DFT results

crystal; space group; functional; remark; ΔH_f [eV per atom]
trigonal Ga2Zr4CN; P-3m1, no. 164; LAK; doubtful: it includes the strain energy of another functional's geometry; -1.00